With HSE06 on r2SCAN geometries, we obtain for a Zn atom (bonded to 4 O; 2.51 Å from the defect) at interstitial H (charge +1; as a hydroxyl; nearest metals Zn at 2.3 Å, Zn at 2.4 Å, Zn at 2.5 Å, In at 2.5 Å and In at 2.7 Å) in a-InGaZnO4 (remark: such values missed their lab check; a learned potential made the glass; the sign means little, as η is near 1) a ⁶⁷Zn NQCC (C_Q) of 16.2 MHz.